Calculated properties

r²SCAN on HSE06 geometries predicts that an interstitial vanadium atom in elemental silicon (Si) (charge +1, spin 2, about D2d symmetry, nucleus: V with 10 Si at 2.47 to 2.75 Å, part of the defect and with the most spin) (remark: not checked against measurements; the ground state is unsure) has a ⁵¹V nuclear quadrupole coupling constant (NQCC) of -3.53 MHz.